Computed values

Crystal, Space group, Theory, Remark, MgHgZn2Te4–MgHgZn2Se4 mixing energy (I-4 endmembers as reference) [meV/atom]
ordered Mg0.25Hg0.25Zn0.5Te0.25Se0.75, P1, vdW-DF2, doubtful: it includes the strain energy of another functional's geometry, 8.545